First-principles data

r2SCAN predicts that Nb$_2$BAs (P6$_3$/mmc, no. 194) has an interband ε2 (0.5 eV) of 45, an interband ε2 (0.75 eV) of 43, an interband ε2 (1 eV) of 38, an interband ε2 (1.25 eV) of 33, an interband ε2 (1.5 eV) of 26 and an interband ε2 (2 eV) of 15.
r2SCAN predicts that CrCo$_3$ (Pmmn, no. 59) has an interband ε2 (0.5 eV) of 82, an interband ε2 (0.75 eV) of 40, an interband ε2 (1 eV) of 38, an interband ε2 (1.25 eV) of 54, an interband ε2 (1.5 eV) of 52 and an interband ε2 (2 eV) of 41.
r2SCAN gives MgAuGa (P-62m, no. 189) an interband ε2 (3 eV) of 16 and an interband ε2 (5 eV) of 3.7.
r2SCAN gives Mn$_5$Co (P4/mmm, no. 123) an interband ε2 (0.5 eV) of 40, an interband ε2 (0.75 eV) of 34, an interband ε2 (1 eV) of 27, an interband ε2 (1.25 eV) of 18, an interband ε2 (1.5 eV) of 15 and an interband ε2 (2 eV) of 17.
r2SCAN predicts that Ag4Zn5Sn (Immm) has an interband ε2 (0.5 eV) of 66, an interband ε2 (0.75 eV) of 56, an interband ε2 (1 eV) of 46, an interband ε2 (1.25 eV) of 29, an interband ε2 (1.5 eV) of 19 and an interband ε2 (2 eV) of 11.
r2SCAN predicts that SmRh (Pm-3m, no. 221) has an interband ε2 (3 eV) of 13 and an interband ε2 (5 eV) of 9.3.
r2SCAN predicts that Y$_2$PdPt (P2$_1$/m, no. 11) has an interband ε2 (0.5 eV) of 45, an interband ε2 (0.75 eV) of 45, an interband ε2 (1 eV) of 33, an interband ε2 (1.25 eV) of 26, an interband ε2 (1.5 eV) of 17 and an interband ε2 (2 eV) of 13.
r2SCAN gives ScZr$_4$N (C2/c, no. 15) an interband ε2 (0.5 eV) of 55, an interband ε2 (0.75 eV) of 40, an interband ε2 (1 eV) of 30, an interband ε2 (1.25 eV) of 25, an interband ε2 (1.5 eV) of 24 and an interband ε2 (2 eV) of 22.